First-principles data

Q: What does G₀W₀@HSE06 with spin-orbit coupling give for Zn2SnAs2Te in P3m1 (start: HSE06)?
A: The G0W0 class margin is 0.05 eV, the E_inv (G0W0, negative for inverted bands) is -0.05 eV and the lasting inversion energy from one-shot GW is -0.05 eV.

Task: estimate the G₀W₀@HSE06 with spin-orbit coupling result for rhombohedral Cd4TlAs3 in R-3m (start: HSE06).
Answer: G0W0 class margin 0.01 eV, E_inv (G0W0, negative for inverted bands) 0.01 eV and lasting inversion energy from one-shot GW 0.01 eV